BaHgPaBr6 in P-31c was studied in r2SCAN+rVV10 shifted to the HSE06 gap, where its n(0) equals 1.78, its high-frequency dielectric constant equals 3.17, its index of refraction at 589 nm equals 1.82, its Δn (long-wavelength limit) equals 0.023, its birefringence Δn at 589 nm equals 0.025 and its Abbe no. equals 24. Within r2SCAN shifted to the HSE06 gap, Ba2H3Br in P-3m1 is found to have a n(0) of 1.97, a high-frequency dielectric constant of 3.88, an index of refraction at 589 nm of 2.05, a Δn (long-wavelength limit) of 0.057, a birefringence Δn at 589 nm of 0.079 and an Abbe no. of 16. Cu3F8 in P21/c was studied in r2SCAN shifted to the HSE06 gap, where its n(0) equals 2.05, its high-frequency dielectric constant equals 4.19, its index of refraction at 589 nm equals 2.43, its Δn (long-wavelength limit) equals 0.363, its birefringence Δn at 589 nm equals 0.734 and its direct-transition absorption onset at α = 1 × 10⁴ cm⁻¹ equals 2.51 eV. LiTlInF6 in P312 was studied in r2SCAN shifted to the HSE06 gap, where its n(0) equals 1.93, its high-frequency dielectric constant equals 3.72, its index of refraction at 589 nm equals 1.13, its Δn (long-wavelength limit) equals 0.260, its birefringence Δn at 589 nm equals 0.659 and its direct-transition absorption onset at α = 1 × 10⁴ cm⁻¹ equals 1.50 eV. Within r2SCAN+rVV10 shifted to the HSE06 gap, Cs2PoI4 in I4/mmm is found to have a n(0) of 2.08, a high-frequency dielectric constant of 4.32, an index of refraction at 589 nm of 2.24, a Δn (long-wavelength limit) of 0.466, a birefringence Δn at 589 nm of 0.621 and a direct-transition absorption onset at α = 1 × 10⁴ cm⁻¹ of 3.40 eV. Within r2SCAN shifted to the HSE06 gap, Na3AuO2 in P42/mnm is found to have a n(0) of 1.82, a high-frequency dielectric constant of 3.32, an index of refraction at 589 nm of 1.89, a Δn (long-wavelength limit) of 0.096, a birefringence Δn at 589 nm of 0.111 and an Abbe no. of 15. Within r2SCAN shifted to the HSE06 gap, Ba3Sr4Sn4 in Immm is found to have a n(0) of 3.68, a high-frequency dielectric constant of 13.5, an index of refraction at 589 nm of 4.47, a Δn (long-wavelength limit) of 0.361, a birefringence Δn at 589 nm of 1.326 and a direct-transition absorption onset at α = 1 × 10⁴ cm⁻¹ of 0.55 eV. Li2MgZrO4 in I-4m2 was studied in r2SCAN shifted to the HSE06 gap, where its n(0) equals 1.87, its high-frequency dielectric constant equals 3.50, its index of refraction at 589 nm equals 1.90, its Δn (long-wavelength limit) equals 0.076, its birefringence Δn at 589 nm equals 0.081 and its Abbe no. equals 44. Within r2SCAN shifted to the HSE06 gap, Tb(HCO2)3 in R3m is found to have a n(0) of 1.71, a high-frequency dielectric constant of 2.92, an index of refraction at 589 nm of 1.73, a Δn (long-wavelength limit) of 0.021, a birefringence Δn at 589 nm of 0.025 and an Abbe no. of 54. Rb4ThMo4O16 in C2/c was studied in r2SCAN shifted to the HSE06 gap, where its n(0) equals 1.86, its high-frequency dielectric constant equals 3.47, its index of refraction at 589 nm equals 1.90, its Δn (long-wavelength limit) equals 0.015, its birefringence Δn at 589 nm equals 0.016 and its Abbe no. equals 32. Within r2SCAN shifted to the HSE06 gap, NaSrAlF6 in Pna21 is found to have a n(0) of 1.40, a high-frequency dielectric constant of 1.97, an index of refraction at 589 nm of 1.41, a Δn (long-wavelength limit) of 0.006, a birefringence Δn at 589 nm of 0.006 and an Abbe no. of 130. Tl2TeOF4 in Cmcm was studied in r2SCAN+rVV10 shifted to the HSE06 gap, where its n(0) equals 1.92, its high-frequency dielectric constant equals 3.68, its index of refraction at 589 nm equals 1.97, its Δn (long-wavelength limit) equals 0.031, its birefringence Δn at 589 nm equals 0.038 and its Abbe no. equals 25.